Crystal  Theory  Shortest bond from adsorbate N to surface Mo [Å]  Longest N-H bond length within the adsorbate [Å]
NH2 adsorbed on Mo(321)  rev-vdW-DF2  2.15  1.03